{"formula": "K2CeAg2S4", "sg": "C2/m", "xc": "HSE06", "calculated direct band gap [eV]": 1.66}
{"formula": "MgPd2In2", "sg": "P-3m1", "xc": "optB86b-vdW", "net magnetic moment μ [Bohr magnetons per atom]": 0.00}
{"formula": "Cu3TiTe4", "sg": "P-43m", "xc": "PBEsol", "G [GPa]": 15, "Young's modulus E [GPa]": 39}
{"formula": "tetragonal spinel copper(II) chromite", "xc": "r2SCAN+U", "calculated Kane parameter E_p for the transition across the lowest direct bandgap [eV]": 0.00, "calculated blueshift of the optical absorption onset from the electronic band gap [eV]": 0.17, "birefringence at a wavelength of 589 nm": 0.250, "index of refraction at 589 nm": 1.86}
{"formula": "CaLaCrTiO6", "sg": "Pc", "xc": "r2SCAN, with HSE06's ε∞", "static dielectric constant ε_0": 28.8}
{"formula": "silver gallium telluride (AgGaTe2)", "sg": "I-42d", "xc": "r²SCAN", "electron-phonon coupling strength calculated with r2SCAN at a hole concentration of 0.05 per atom": 0.199, "logarithmic average frequency of the Eliashberg function α²F(ω) from r2SCAN with 0.05 doped holes per atom [meV]": 7.1, "superconducting T_c from an anisotropic r2SCAN calculation at a hole concentration of 0.05 per atom [K]": 0.0, "superconducting critical temperature T_c at a hole concentration of 0.05 per atom in r2SCAN [K]": 0.0}
{"formula": "CsGdSiS4", "sg": "P212121", "xc": "r²SCAN", "remark": "the magnetic order is undecided", "highest magnetic moment on any atom [Bohr magnetons]": 6.98, "μ_0M_s [T]": 0.00, "energy by which FM order is favored over the best competing order [meV per magnetic atom]": 0.0}
{"formula": "Ca2RuIrO6", "sg": "C2/m", "xc": "r²SCAN", "density [g/cm³]": 6.95, "formation energy ΔE_cp relative to the most competing phases [meV/atom]": 7, "cohesive energy per atom [eV per atom]": 5.43, "D(E_F) [per eV per atom]": 0.12}
{"formula": "ordered MgSe0.8S0.2", "sg": "Immm", "xc": "phonons at Γ and the response to a field (r2SCAN)", "AMSET input static dielectric constant ε_0": 17.4, "effective energy of the polar optical phonons [meV]": 40}
{"formula": "delafossite cuprous ferrite", "xc": "Meep, on r2SCAN+U with the gap of HSE06", "extinction ratio of the wire-grid polariser at a wavelength of 365 nm [dB]": 11.0, "pass-axis transmittance of the wire grid at 365 nm [%]": 78}
{"formula": "ilmenite-type CuVO3", "sg": "R-3", "xc": "r2SCANh", "calculated direct band gap [eV]": 1.40, "density [g/cm³]": 5.45, "formation energy ΔE_cp relative to the most competing phases [meV/atom]": 48}
{"formula": "ordered Mg0.75Hg0.25S", "sg": "P-43m", "xc": "HSE06", "calculated band gap [eV]": 2.99}
{"formula": "Lu2Ge2O7", "sg": "C2/m", "xc": "r²SCAN", "enthalpy of formation [eV per atom]": -2.81}
{"formula": "BaBAsO5", "sg": "P3121", "case": "(10-10) surface", "xc": "r²SCAN", "surface energy σ [J m⁻²]": 0.52}
{"formula": "RaZn2O3", "sg": "Immm", "case": "(110) surface", "xc": "r²SCAN", "surface energy σ [J m⁻²]": 0.76}
{"formula": "Ni4AlGe3", "sg": "Cm", "xc": "r²SCAN", "bulk modulus B_0 [GPa]": 155}